DFT results

| formula | space group | system | method | p-orbital spin population in the atom's PAW sphere [electrons] |
|---|---|---|---|---|
| quartz (silicon dioxide) | P3_221, trigonal | interstitial nitrogen, charge 0, spin 1/2, about C1 symmetry, nucleus: N with 1 O at 1.31 Å and 2 Si at 1.74 Å, part of the defect, 1.31 Å from the atom with the most spin | HSE06 | 0.226 |